Calculated properties

KHgMnCl5 (space group C2/c); r²SCAN+U+rVV10; net magnetization: 0.00 μB/atom
TlCuPu2O8 (space group Cmmm); DFT-r2SCAN; net magnetization: 0.00 μB/atom
Au₂CoLa₈ (space group C2/m); DFT-r2SCAN; net magnetization: 0.00 μB/atom
V6CrAl (space group Pm-3); DFT-r2SCAN; net magnetization: 0.03 μB/atom
C12H14AgF6N6Sb (space group C2/c); r²SCAN+rVV10; net magnetization: 0.00 μB/atom
MnCuSeS (space group R3m); DFT-r2SCAN; net magnetization: 0.00 μB/atom
FrO₈ (space group Immm); DFT-r2SCAN; net magnetization: 0.11 μB/atom
IrPb₃O₇ (space group Cmcm); DFT-r2SCAN; net magnetization: 0.00 μB/atom
V8Al4CN3 (space group P-3m1); DFT-r2SCAN; net magnetization: 0.00 μB/atom
C9H15CoNO7P2 (space group Cc); r²SCAN+rVV10; net magnetization: 0.00 μB/atom
VNb₂Ta₃ (space group C2/m); DFT-r2SCAN; net magnetization: 0.00 μB/atom
AlCuNiZr (space group P6₃mc); DFT-r2SCAN; net magnetization: 0.04 μB/atom